HSE06 on r2SCAN geometries run on a-InGaO (In:Ga = 1:2), Ga atom (bonded to 6 O; to 5 O without the defect; 3.86 Å from the defect) at interstitial H (charge -1; as H on metal; nearest metals Ga at 1.5 Å, Ga at 1.9 Å, Ga at 2.8 Å, In at 3.0 Å and Ga at 3.1 Å) (remark: such values missed their lab check; a learned potential made the glass; usually not the lowest form at this charge) finished: ⁷¹Ga quadrupole coupling constant (C_Q) = 8.1 MHz
harmonic transition-state theory on optB88-vdW//rev-vdW-DF2 run on reaction Ni(Me-amd)2* + H* → Ni(Me-amd)* + HMe-amd* on Ni/Si-terminated NiSi(111) precovered with 2.6 H per nm², 1.54 nm² cell, HMe-amd: N,N'-dimethylacetamidine, Me-amd: N,N'-dimethylacetamidinate (remark: the same calculation in rev-vdW-DF2 missed its lab check on clean surfaces' barriers; the layer rearranges into a higher form than its reference, and a lower one may exist; may be too fast, as any rise to the separated fragments isn't counted) finished: log10 k_fwd (s⁻¹ per site, unit coverages) at 200 °C = 0.6, log10 k_fwd (s⁻¹ per site, unit coverages) at 300 °C = 2.8, log10 k_fwd (s⁻¹ per site, unit coverages) at 400 °C = 4.4
PBEsol on HSE06 geometries run on zircon-type HfSiO4, Fe_Hf defect, charge -1, spin 5/2, about D2d symmetry, nucleus: O with 1 Si at 1.62 Å, 1 Fe at 2.07 Å and 1 Hf at 2.23 Å, 2.07 Å from the atom with the most spin, mean of 4 alike (remark: the sign means little, as η is near 1) finished: CQ(¹⁷O) = 2.91 MHz
r2SCAN+rVV10 run on amorphous SiO2 slab bearing 4.1 OH per square nanometer of surface, band of the rock of CH3 bonded to N (the 2nd highest in wavenumber of 3 such; one mode per cell) at the reacting site before the step O-H* + (O)2Hf(C5H5)(NMe2)* → (O)3Hf(C5H5)* + HNMe2 (earlier: HfCp(NMe2)3 binds at O-H and loses NMe2 as HNMe2, then the grafted group loses NMe2 as HNMe2 to another O-H), 1.5 nm² surface cell (remark: such values missed their lab check in r2SCAN+rVV10; one small patch, and a learned potential made the glass) finished: vibrational frequency in the harmonic approximation = 1147 1/cm, harmonic frequency of the deuterated isotopologue (D replacing H) = 927 1/cm
DD-PBE0 on HSE06 geometries run on ordered Hf0.5Zr0.5O2 in Pc, no. 7, N_O–Al_Zr center, polar orthorhombic phase, Hf and Zr in alternate (001) planes, charge +1, spin 1/2, on the O site with 1 Hf and 2 Zr at a mean 2.11 Å, about C1 symmetry, nucleus: O with 2 Hf at 2.03 to 2.13 Å and 1 Zr at 2.11 Å, 2.61 Å from the atom with the most spin finished: isotropic part of the ¹⁷O hyperfine tensor = -8.07 MHz, ¹⁷O anisotropic HFCC A_aniso (A∥ = A_iso + 2A_aniso) = -4.94 MHz, CQ(¹⁷O) = 1.64 MHz, Voronoi spin population of the atom = 0.028 electrons
HSE06 run on a-In-Zn-O (In:Zn = 5:1) containing an O_i defect, site where the 0 charge state forms a peroxide anion, each O coordinated to two In, at 2.12 and 2.19 Å for one O and 2.18 and 2.42 Å for the other (remark: a learned potential made the glass; not checked against measurements, and a related check on crystals missed; the RPA puts such levels lower in energy; one site in one model) finished: (0/2-) transition level below the conduction band = 0.30 eV
binary-encounter-Bethe (BEB) theory on G0W0 levels//ωB97X-D3(BJ) run on gaseous Si(nPr), name: propylsilicon (remark: not checked against measurements) finished: electron-impact TICS at 8 eV = 0.223 Å², electron-impact TICS at 10 eV = 0.824 Å², electron-impact TICS at 12 eV = 1.60 Å², electron-impact TICS at 15 eV = 3.18 Å², electron-impact TICS at 20 eV = 6.24 Å², electron-impact TICS at 30 eV = 10.3 Å²
r2SCAN+rVV10//rev-vdW-DF2 run on reaction Si3H8* → SiH3SiH2* + SiH3* on Ru/Si-terminated CsCl-type RuSi(110) precovered with 3.1 PF3 per nm², supercell area of 0.97 nm² (remark: not checked against measurements; an adsorbate has partly split; it may split as it lands) finished: reaction energy with each species adsorbed separately = -1.04 eV
r²SCAN run on HfO2 in Pca21, La on Hf's site next to Ta on Hf's site, in its lowest form at each charge (remark: not checked against measurements) finished: (1-/3-) transition level above the valence band = 4.42 eV, pressure coefficient of the (-1/-3) charge transition level with respect to the valence band edge = 16 meV/GPa, pressure coefficient of EC − ε(-1/-3) = -5 meV/GPa
B3LYP-D4/C-PCM with no outer waters run on [Sc(C6H5O7)(OH)(H2O)3]⁻ dissolved in water, distorted capped trigonal prismatic, singlet, ligand bound by 1 alcohol OH and 2 carboxyl O, protonated at coordinated alcohol O; ligand, in any protonation state: citrate finished: maximum harmonic vibrational wavenumber = 3839 1/cm
PBEsol ΔSCF on r2SCAN geometries run on Mo(110)/a-SiO2/Mo(110) (+1.8 O/nm²), Si atom (bonded to 3 O at 1.65 to 1.71 Å and 1 C at 1.84 Å; bonded to the added C; 3.0 Å into the amorphous SiO2 from the electrode's outer plane) at C on O's site (1.4 Å outside the electrode's outer plane) in a stack (remark: atoms' shifts narrowly missed their lab check; one small model of the interface; the stack has a lower, rebuilt form; the shift's zero is unsure by a few tenths of an eV; the frozen core made Si's shifts 12% too large in test molecules) finished: Si 2p XPS chemical shift from the mean binding energy 3–5.5 Å from the metal electrode in defect-free amorphous SiO2 = -1.57 eV, initial-state Si 2p binding-energy shift with respect to the mean peak position 3–5.5 Å from the metal in amorphous SiO2 without the defect = -0.54 eV, Si 2p core-level shift due to final-state effects, taking as reference the mean line 3 to 5.5 Å from the metal in the defect-free amorphous SiO2 layer = -1.03 eV
r2SCAN+rVV10 run on hydrogen-terminated silicon (110) with one Si-H bond per top-layer atom, etch step F(g) → F (on the site's neighbour Si), with the surface's Si-Si (the named bond) parted (the first reaction of F• near the Si-Si chain bond of (*Si)(*SiH)SiF2; once the site has reacted with 1 HF), cell area 1.25 nm² (remark: its k-points omit Γ, so the gap may be too wide) finished: slab HOMO energy vs. vacuum before the reaction step = -5.50 eV, energy of the lowest unoccupied state of the initial slab, referenced to vacuum = -3.45 eV
r2SCAN with half a core hole run on a-GaZnO (Ga:Zn = 1:5), O atom (neighbours Ga at 1.88 Å (which has 4 O), Zn at 1.95 Å (4 O), Zn at 1.99 Å (4 O), Zn at 2.01 Å (5 O)), pristine structure from quench run 3, 1 eV line broadening, absolute energy scale set by the measured peak of ZnO (remark: such values missed their lab check; a learned potential made the glass) finished: O K-edge XANES onset energy at σ = 0.25 Mb = 532.53 eV, O K-edge XAS centroid (528–548 eV) = 539.50 eV, energy position of peak 1 of 4 in the O K-edge X-ray absorption near-edge structure = 534.6 eV, energy position of oxygen K-edge XANES peak 2 of 4 = 537.9 eV, hν at O K-edge XAS peak 3 of 4 = 540.1 eV, 4th peak energy in O K-XANES (of 4 peaks) = 544.3 eV
transition-state theory with Eckart tunneling on ωB97M-V//ωB97X-D3(BJ) run on homogeneous gas-phase protolytic reaction between Mo(OH)2F4 and H2O producing Mo(OH)3F3 and HF (remark: this method missed its lab check on rates) finished: log10 of the high-pressure-limit rate constant (cm³ molecule⁻¹ s⁻¹) at 100 °C = -21.1, log10 of the high-pressure-limit rate constant (cm³ molecule⁻¹ s⁻¹) at 200 °C = -19.7, log10 of the high-pressure-limit rate constant (cm³ molecule⁻¹ s⁻¹) at 300 °C = -18.7, log10 of the high-pressure-limit rate constant (cm³ molecule⁻¹ s⁻¹) at 400 °C = -18.0
LC-ωPBE-D3(BJ)/SMD//B3LYP-D4 run on water attack on a SiF3-CH(SiH3)2 cluster representing SiC or SiCO with Si–C bond rupture in aqueous medium, in neat water with 3 additional explicit waters, associative route (remark: this method missed its lab check; a structure keeps a stray imaginary mode) finished: ΔG of the product complex vs. separated reactants (25 °C) = -56.6 kJ mol⁻¹
LAK on r2SCAN geometries run on amorphous Ga-Zn oxide (Ga:Zn = 5:1), Ga atom (bonded to 4 O; 2.47 Å from the defect) at interstitial H (charge -1; as a hydroxyl; nearest metals Ga at 2.5 Å, Zn at 2.5 Å, Ga at 2.6 Å, Ga at 2.7 Å and Ga at 2.9 Å) (remark: such values missed their lab check; a learned potential made the glass; metals trap two of the electrons) finished: ⁷¹Ga quadrupole coupling constant (C_Q) = -26.5 MHz
rev-vdW-DF2//r2SCAN+rVV10 run on fluorinated Y2O3(111) surface of the bixbyite phase at a F coverage of 3.1 nm⁻², reaction Y* + 3 F* + SiI4(g) → Y vacancy + YF2I(g) + SiFI3(g) at a top Y atom (originally bonded to 3 O and 3 F), 1.94 nm² supercell (remark: r2SCAN+rVV10 missed its lab check on which materials etch) finished: net reaction energy per atom removed = 7.49 eV
r2SCAN+rVV10 run on monoclinic (P21/c) ZrO2 with Sc on 9.38% of the cation sites and V on 9.38% of the cation sites, stress-free, one quasi-random Zr26Sc3V3O64 cell (remark: not checked against measurements) finished: relative energy (polar Pca2_1 phase = 0) = -23.9 meV per formula unit
r²SCAN run on Cl at the Σ13 (31-40)[0001] symmetric tilt grain boundary in hcp Ru, 1 solute atom per 0.83 nm² (remark: only its sign was checked against measurements; the host has moments that may be an artifact) finished: effect of solute on work of separation, per solute atom, Rice-Wang (positive = cohesion-enhancing, negative = embrittling), without solute rearrangement to other surface sites = -3.45 eV, change in work of separation per area, solute retained at the site exposed by cleavage = -0.67 J/m²
HSE06 run on hexagonal GaN, N_i–Sc_Ga center, charge 0, spin 1/2, about C1 symmetry, nucleus: N with 1 N at 1.34 Å, 2 Ga at 1.92 to 1.95 Å and 1 Sc at 2.16 Å, part of the defect, 1.34 Å from the atom with the most spin finished: ¹⁴N A-tensor eigenvalue of smallest magnitude = -7.35 MHz, ¹⁴N principal hyperfine coupling constant (middle by magnitude) = -7.97 MHz, largest-magnitude principal value of the ¹⁴N hyperfine tensor = 30.1 MHz, core contribution to A_iso(¹⁴N) = -11.9 MHz
HSE06 run on 4H-SiC, C_i–Mg_Si center, Si k-site, spin moment 0 μB at q = +2, 1 μB at q = +1, not the ground-state structure at q = +2 but a metastable one (remark: it has rearranged away from the named sites; the same atoms are lower as another defect) finished: configuration-coordinate difference ΔQ between the q = +2 and q = +1 equilibrium geometries = 1.05 amu^½ Å, largest single-atom relaxation between charge states +2 and +1 = 0.12 Å
GGA-PBEsol run on Co in P63/mmc, in shear on (0001) along [2-1-10], other stresses relaxed (remark: past the first instability in PBEsol) finished: lowest phonon frequency at 12.2% shear strain (small-supercell wavevectors, translational modes excluded, negative if imaginary) = 1.32 THz, lowest phonon frequency at 14% shear strain (small-supercell wavevectors, translational modes excluded, negative if imaginary) = -0.51 THz
r2SCAN+rVV10 with PBEsol's Born charges and ε∞ run on perovskite BaZrO3 with 1 Ga substituting for Zr and 1 H interstitial per 8 formula units, lowest-energy configuration found, zero stress, space group Pm, pseudocubic axes a ≤ b ≤ c, single-domain response at 0 K and constant strain (remark: not checked against measurements; its symmetry isn't settled) finished: dielectric constant along c between fields of ±1 MV/cm = 44.2, field-induced polarisation along c at 1 MV/cm, stiffer sense = 3.79 μC cm⁻², capacitive energy density on charging to 1 MV/cm along +c or −c, whichever is dielectrically stiffer = 1.87 J/cm³, dielectric polarization induced by a c-axis bias of 1 MV/cm of the softer polarity = 3.86 μC cm⁻², electrostatic energy density stored under a field of 1 MV/cm applied in the softer sense of the c axis = 1.93 J/cm³
r²SCAN run on cubic CoSi2 in Fm-3m, no. 225, cleavage along a (111) plane doped with Ga at Si sites, CaF2-type structure, Ga areal density 2.05 nm⁻² or 1 per 4 in-plane primitive cells, neutral supercell, cut between layers spaced 1.53 Å, Si outermost on both faces finished: traction at a rigid opening displacement of 0.25 Å = 25.5 GPa, traction at a rigid opening displacement of 0.45 Å = 28.8 GPa, traction at a rigid opening displacement of 0.65 Å = 26.0 GPa, traction at a rigid opening displacement of 0.9 Å = 20.6 GPa, traction at a rigid opening displacement of 1.4 Å = 8.81 GPa, traction at a rigid opening displacement of 2.2 Å = 2.50 GPa